Calculated properties

compound, case, theory, remark, ΔΔE_ads vs. clean surface (positive = weaker binding) [eV]
SiH4 adsorbed on Ni-terminated δ-Ni2Si(100) (axes b < a < c) precovered with 13.4 Si per nm², 1.05 nm² cell, r2SCAN+rVV10//rev-vdW-DF2, the same calculation in rev-vdW-DF2 missed its lab check on clean surfaces; it binds differently on the clean surface, 1.72
(CH3)2NNH2 on Ru(0001) with 1.9 preadsorbed MeCp ligands per nm², slab area 1.59 × 10⁻¹⁴ cm² per cell, rev-vdW-DF2, this method missed its lab check on clean surfaces; the clean surface's cell may differ in width, 0.53
chd adsorbed on Mo(110) precovered with 8.0 Cl per nm², "1.12 nm² cell, chd: 1,3-cyclohexadiene", rev-vdW-DF2, this method missed its lab check on clean surfaces; it binds differently on the clean surface, 2.28
SiH3SiH2SiH2 adsorbed on Si-terminated CoSi2(111) precovered with 2.7 Me-amd per nm², "1.49 nm² cell, Me-amd: N,N'-dimethylacetamidinate", rev-vdW-DF2, this method missed its lab check on clean surfaces; a pose with a barely broken bond is lower; an adsorbed state may be short-lived; the layer has a lower arrangement that the search missed; the clean surface was searched harder than the layer; the clean surface's cell may differ in width, 0.15
NH2 on Cp-precovered Ir(111) (1.9 Cp/nm²), slab area 1.61 × 10⁻¹⁴ cm² per cell, r2SCAN+rVV10//rev-vdW-DF2, the same calculation in rev-vdW-DF2 missed its lab check on clean surfaces; the layer rearranges into a lower form than its reference; the clean surface's cell may differ in width, 0.31
COOH/Rh(111) with 1.9 acac nm⁻² preadsorbed, "1.57 nm² cell, acac: acetylacetonate", RPBE//rev-vdW-DF2, the same calculation in rev-vdW-DF2 missed its lab check on clean surfaces; the clean surface's cell may differ in width, -0.12
"SiH2I2/C54-TiSi2(111) (Si termination, F precoverage 15.4 nm⁻²)", slab area 1.36 × 10⁻¹⁴ cm² per cell, optB88-vdW//rev-vdW-DF2, the same calculation in rev-vdW-DF2 missed its lab check on clean surfaces; the surface itself rearranges; the layer rearranges into a lower form than its reference; a pose with a barely broken bond is lower; an adsorbed state may be short-lived; it may split as it lands; the layer has a lower arrangement that the search missed; may include a further rebuilding of the surface; it binds differently on the clean surface, -0.06